DFT results

Formula & Space group & System & Theory & Cell volume per atom [Å3/atom] \\
\hline
MgCd$_2$ZnSe$_4$ & Amm2, No. 38 & -3.6% axial strain in the [100] direction & DFT (PBEsol) & 25.8 \\